First-principles data

formula & space group & case & method & BEEF-vdW uncertainty in the adsorption energy of CO [eV] \\
\hline
Hf12Re5Os4Ag5 & Cmmm & (100) surface plane, slab: large & the study of adsorption in BEEF-vdW (on RPBE's structures) & 0.20 \\
tetragonal MnFeAs & P4/nmm & (001) surface, slab: large & the study of adsorption in BEEF-vdW (on RPBE's structures) & 0.22 \\
TiSiAs & P4/nmm & (001) surface plane, slab: large & the study of adsorption in BEEF-vdW (on RPBE's structures) & 0.12 \\